DFT results

## two-quintuple-layer α-In2Se3 slab (tetrahedral sides away from the van der Waals gap) during interlayer slip from AbBcA-BaCcB to AbBcA-CbAaC, 2 GPa pressure applied perpendicular to the layers, first letter is the lowest site, anion sites in capitals
HSE06-D3(BJ) on r²SCAN+rVV10 geometries results
remark: not checked against measurements; a layer's own planes slip at some shifts, so it may keep its form only by symmetry
change in the electrostatic potential step (top vacuum minus bottom vacuum): -56.5 mV
switchable 2D polarization (half the absolute change in out-of-plane dipole moment per unit area): 0.250 pC/m

## parallel-stacked heterobilayer of ZrS2 on GaSe sliding from the AbbA BcA to the AbbA CaB configuration, stacking order: bottom → top, anions: uppercase, in-plane lattices: strained to match
HSE06-D3(BJ) on r²SCAN+rVV10 geometries results
remark: not checked against measurements
change in the electrostatic potential step (top vacuum minus bottom vacuum): 38.3 mV
switchable 2D polarization (half the absolute change in out-of-plane dipole moment per unit area): 0.169 pC/m